Calculations on Al substituting for Zn (site 3 of 6) in Mg2Zn6S5Se3 (P3m1) (1 in 18) with HSE06 yield a calculated electronic gap between occupied and empty levels of 0.000 eV.
With LDA, we obtain for Re substituting for Ni in NiO (R-3m) (1 in 14) a calculated electronic gap between occupied and empty levels of 0.000 eV.
With PBEsol, we obtain for the point defect $\mathrm{Fe_{Si}}$ in Ba$_{3}$SiO$_{5}$ (No. 140) (1 in 4) a calculated electronic gap between occupied and empty levels of 0.000 eV.
Calculations on Ta$_{4}$Nb$_{11}$MoAs$_{2}$P$_{14}$ (No. 44) with HSE06 yield a calculated electronic gap between occupied and empty levels of 0.000 eV.
With LDA, we obtain for a neutral Pd vacancy (next to 4 La and 8 Pd) in LaPd6In (P4/mmm) (32-atom cell) a calculated electronic gap between occupied and empty levels of 0.000 eV.
Calculations on Ba2Ag2AsSb (P-6m2) with PBEsol yield a calculated electronic gap between occupied and empty levels of 0.000 eV.
Calculations on the point defect $\mathrm{V_{N}}^{0}$ (next to 4 In and 2 Sc) in YSc$_{3}$In$_{2}$N$_{6}$ (No. 10) (24-atom cell) with AM05 yield a calculated electronic gap between occupied and empty levels of 0.000 eV.
Calculations on Br substituting for Se in Cd2Hg2SeTe3 (Pm) (16.7% Br) with LDA yield a calculated electronic gap between occupied and empty levels of 0.000 eV.
With HSE06, we obtain for the point defect $\mathrm{V_{O}}^{0}$ in MoOCl$_{3}$ (No. 5) (30-atom cell) a calculated electronic gap between occupied and empty levels of 1.249 eV, a total magnetic moment per cell of 8 μB and a largest on-site spin moment of 1.330 μB.
With HSE06, we obtain for Sb substituting for S (site 1 of 3) in Zn2SSe (Pm) (1 in 6) a calculated electronic gap between occupied and empty levels of 0.000 eV.
Calculations on Ru substituting for W (4-fold site) in La2W3O12 (C2/c) (1 in 6) with r2SCAN yield a calculated electronic gap between occupied and empty levels of 1.220 eV.
Calculations on Na substituting for Sc in scheelite-type ScVO4 (I41/a) (1 in 4) with HSE12 yield a calculated electronic gap between occupied and empty levels of 1.994 eV, a total magnetic moment per cell of 2 μB and a largest on-site spin moment of 0.688 μB.
Calculations on O substituting for F (site 1 of 3) in CuZnF5 (C2/c) (1 in 20) with vdW-DF2 (remark: not the ground state) yield a calculated electronic gap between occupied and empty levels of 0.000 eV.
With PBEsol, we obtain for the point defect $\mathrm{N_{Te}}$ in stannite-type Cu$_{2}$CdSnTe$_{4}$ (1 in 16) a calculated electronic gap between occupied and empty levels of 0.000 eV.
With vdW-DF-C09, we obtain for CuInTe2 (I-42d) a calculated electronic gap between occupied and empty levels of 0.087 eV.
With PBEsol, we obtain for the point defect $\mathrm{Se_{Te}}$ in Ag$_{2}$ZnSnS$_{3}$Te (No. 1) (1 in 4) a calculated electronic gap between occupied and empty levels of 0.000 eV.
With PBEsol, we obtain for CdGa$_{4}$Sb$_{4}$Se (No. 8) a calculated electronic gap between occupied and empty levels of 0.000 eV.
With LDA, we obtain for the point defect $\mathrm{V_{Al}}^{0}$ (site 1 of 2) in ordered Ga$_{0.75}$Al$_{0.25}$As (No. 160) (48-atom cell) a calculated electronic gap between occupied and empty levels of 0.000 eV.
Calculations on Ga substituting for Cd in CdHg3STe3 (Pmm2) (1 in 4) with PBEsol yield a calculated electronic gap between occupied and empty levels of 0.000 eV.
With r2SCAN+rVV10, we obtain for the point defect $\mathrm{Si_{Sb}}$ (site 2 of 3) in ordered InAs$_{0.4}$Sb$_{0.6}$ (No. 8) (1 in 9) a calculated electronic gap between occupied and empty levels of 0.000 eV.
With r2SCAN, we obtain for the point defect $\mathrm{Al_{As}}$ (8-fold site) in TaAs$_{2}$ (No. 12) (1 in 32) a calculated electronic gap between occupied and empty levels of 0.000 eV.
With MS2, we obtain for Pb$_{3}$SnSSe$_{3}$ (No. 25) a calculated electronic gap between occupied and empty levels of 0.057 eV.
With SOGGA11, we obtain for ordered Hg$_{0.75}$Zn$_{0.25}$Se$_{0.25}$Te$_{0.75}$ (No. 160) a calculated electronic gap between occupied and empty levels of 0.158 eV.
With rVV10, we obtain for the point defect $\mathrm{Ga_{Sn}}$ in Hf$_{3}$Sn$_{2}$S$_{2}$Se$_{8}$ (No. 164) (1 in 6) a calculated electronic gap between occupied and empty levels of 0.000 eV.